aluminum nitride (AlN), point defect P_Al, charge -2, Cs symmetry, atom: the defect's P, with 2 N and 2 Al as neighbours; RPBE at r²SCAN's lattice; largest wavenumber from the one-atom partial Hessian (rest of the lattice frozen): 386 cm-1
indium gallium zinc oxide (InGaZnO₄) in P2/m, nearest-neighbor W_In–Li_Zn pair, Ga and Zn ordered in rows, charge +1, spin 1/2, on the In site with 6 O at a mean 2.19 Å, about C1 symmetry, nucleus: Li with 5 O at 1.93 to 2.23 Å, part of the defect, 3.62 Å from the atom with the most spin; HSE06 hybrid DFT (remark: sensitive to the k-mesh); ⁷Li principal hyperfine coupling constant of smallest magnitude: -0.52 MHz; intermediate-magnitude principal component of the ⁷Li HFC tensor: -0.62 MHz; A(⁷Li) principal value (largest in magnitude): 1.07 MHz
(2×1)-reconstructed Ge(100) surface with one Ge–OH and one Ge–H per dimer, all Ge–OH on the same side of the row, C atom (in CHO; bonded to H and O, and to O of the surface) of reacted CO (turned into CHO2 (with OH from the slab, on Ge)), θ = 0.78 nm⁻²; r²SCAN ΔSCF on r²SCAN+rVV10 geometries (remark: not checked against measurements; other products may be lower); initial-state contribution to the C 1s core-level shift relative to C bonded to O in gas-phase CO: 0.95 eV
rupture of the Si–N linkage of Si(NH₂)₃–NHSiF₃ (a molecular model of silicon nitride) by HF and H₃O⁺ acting together in water, associative reaction path, 1 M etchant as a preformed complex, 3 added explicit waters; PBE0-D3(BJ)/SMD//B3LYP-D4 (remark: this method missed its lab check; in ωB97M-V/SMD it lies below a neighboring minimum, so is no barrier from that side); Gibbs energy ΔG at 25 °C of transition state 2 (2 hydrogen transfers) referenced to infinitely separated reactants: -68.9 kJ mol⁻¹